Computed values

crystal & symmetry & system & functional & result \\
\hline
trigonal Y3N2 & P-3m1, No. 164 & - & hybrid DFT (HSE06) & D(E) averaged from about 0.2 eV below to about 0.2 eV above EF 0.248 states/eV per atom \\
trigonal HfVPtS6 & P3m1, No. 156 & - & DFT (LDA) & magnetic moment per atom 0.1 μB per atom \\
BaCaZnSb2 & Cmc21 & on the lattice of BaCaZnBi2 & hybrid DFT (HSE06) & calculated Eg^dir 0.793 eV \\
LuAgSe2 & P2/m & - & DFT (LDA) & calculated Eg 1.1 eV \\